Calculated properties

formula	space group	functional	volume [Å3/atom]
CsRb2RhF6	R-3	PBEsol	19.8